## rhombohedral Y3Ni8In [R3m]
r2SCAN results
hyperbolic window width: 0.00 eV
mean imaginary part of the interband dielectric function from 800 to 2500 nm: 47

## orthorhombic YScAu [Pnma]
r2SCAN results
hyperbolic window width: 0.00 eV
mean imaginary part of the interband dielectric function from 800 to 2500 nm: 27

## orthorhombic MgNiAl4 [Cmcm]
r2SCAN results
hyperbolic window width: 0.00 eV
mean imaginary part of the interband dielectric function from 800 to 2500 nm: 55

## tetragonal Y2MgCoC [P4/mmm]
r2SCAN results
hyperbolic window width: 0.00 eV
mean imaginary part of the interband dielectric function from 800 to 2500 nm: 27